We ran HSE on BiCuHfS4 [Imma] and found that its theoretical least direct gap is 1.36 eV, its theoretical band gap with spin-orbit coupling is 1.13 eV and its theoretical least direct gap with spin-orbit coupling is 1.30 eV.

We ran HSE on KAu(IO3)4 [P1] and found that its theoretical least direct gap is 3.64 eV, its theoretical band gap with spin-orbit coupling is 3.61 eV and its theoretical least direct gap with spin-orbit coupling is 3.64 eV.